First-principles data

| Compound | Space group | System | Functional | Remark | Result |
|---|---|---|---|---|---|
| SnPtS2Se2 | P-3m1, #164 | -2% biaxial strain in the (0001) plane | rev-vdW-DF2 | - | minimum optical phonon frequency ω_min at the Γ point (imaginary modes negative) 27.54 cm-1 |
| Sr3CaSO3 | Amm2, #38 | - | AM05 | doubtful: the cell and its end members may not have kept one structure | excess enthalpy over a mechanical mixture of Cmmm Sr3CaO4 and Cmmm Sr3CaS4 111.7 meV atom⁻¹ |
| YRuGa | P-62m | - | r2SCAN+SOC | - | volume per atom 18 Å³/atom |
| Si5CGe4 | I-4m2, #119 | at 6 GPa | LDA+SOC | - | DOS within ~0.2 eV of E_F 0.071 states/eV per atom |
| ZnIn3PTe4 | P1, #1 | - | r2SCAN+D3(BJ) | - | volume per atom 32 Å³/atom |
| Ba2CoGa | R3m, #160 | - | r²SCAN | - | volume per atom 36 Å³/atom |
| NiZnAl | P42/mmc, #131 | on the lattice of NiZnGa | HSE | - | net magnetization 0.0 Bohr magnetons per atom |
| BeAg2PbTe4 | I-42m, #121 | - | PET-OMAD-S (machine-learned potential) | - | volume per atom 30 Å³/atom |
| NiZrO3 | R-3, #148 | +0.5% biaxial strain in the (10-10) plane | GGA-PBEsol | - | max. atomic spin moment m_s 1.560 μB; strain energy E_s 0.367 meV atom⁻¹; half-trace of the in-plane stress tensor (compression negative) 1.060 GPa |
| LaIrAl3 | I4mm, #107 | - | HSE | - | formation energy from the elements -0.8 eV atom⁻¹ |
| ordered Sc0.5In0.5N | R3m, #160 | -0.5% biaxial strain in the (0001) plane | PET-MAD-S 1.6+D3(BJ) (machine-learned potential) | without LO-TO splitting | ω_max(Γ) 589 cm-1 |
| GeTa2C2Sn | I-4m2, #119 | - | GGA-PBEsol | - | mass per unit volume 9.294 g cm⁻³; mean nearest-neighbour (NN) spacing 2.167 Å; lattice constant a 3.292 Å; unit cell dimension c 19.04 Å; mean Ta-site bond distance (CN = 2) 2.030 Å |
| NiInBi | P63mc, #186 | - | HSE | - | calculated energy band gap 0.0 eV |
| Pb2CdO2I2 | C2/m, #12 | - | r2SCAN+rVV10 | - | formation energy from the elements -1.2 eV atom⁻¹ |
| BaPbI | R-3m, #166 | +2% uniaxial strain along [11-20] | MACE-MPA-0+D3(BJ) (machine-learned potential) | without LO-TO splitting | ω_max(Γ) 114 cm-1 |
| Ag2HgSnS3Te | Cm, #8 | - | r2SCAN50 | - | volume per atom 26 Å³/atom |